DFT results

O at a vacancy of Au near Au on Al's site in AuAl in P21/m (replacing one 2e Al atom whose nearest neighbor is Au at 2.59 Å, cell with β = 92°) was studied in PBEsol + defect scattering theory (remark: not checked against measurements), where its orientationally averaged specific residual resistivity (dilute limit) equals 24.0 μΩ cm per at.%.
Within RPBE + defect scattering theory, N in an interstitial position complexed with the Al vacancy in Al<sub>3</sub>Zr in #139 (V_Al on 4c in the D0_23 phase) (remark: not checked against measurements) is found to have an orientationally averaged specific residual resistivity (dilute limit) of 27.2 μΩ cm per at.%.
Within PBEsol + defect scattering theory, N in an interstitial position complexed with the Ni vacancy in Ni<sub>3</sub>Si in #221 (remark: not checked against measurements; may not be converged with the cell's size) is found to have a dilute-limit defect resistivity per at.% of 71.3 μΩ cm per at.%.
Within r²SCAN + defect scattering theory, O in an interstitial position complexed with the Zr vacancy in ZrAl in #63 (remark: not checked against measurements; only metastable, as the same atoms are lower as a pair) is found to have an orientationally averaged specific residual resistivity (dilute limit) of 51.8 μΩ cm per at.%, a specific residual resistivity along the a axis (dilute limit) of 23.1 μΩ cm per at.%, a specific residual resistivity along the b axis (dilute limit) of 74.0 μΩ cm per at.% and a c-axis residual resistivity per atomic percent in the dilute limit of 58.2 μΩ cm per at.%.